## (0001)-oriented wurtzite-type Ga0.67Sc0.33N between Hf(0001) electrodes at zero bias, 8-cation-layer film, minority cations ordered in zigzag chains, hcp-Hf electrodes strained to the film lattice, monodomain
r2SCAN+rVV10 results
remark: not checked against measurements
bulk value of the average out-of-plane cation–anion polar shift: 0.58 angstrom

## short-circuited Mo(110)/Hf0.5Zr0.5O2(001)/Mo(110) capacitor with a polar Pca2_1 film, 8 cation planes thick, ordered alloy, bcc Mo strained to fit the film, single domain, polarization counted from cubic fluorite, with Ge in place of all the outermost cations at its top interface, polarized toward the top interface
r2SCAN+rVV10 results
remark: not checked against measurements
bulk value of the average out-of-plane cation–anion polar shift: 0.29 angstrom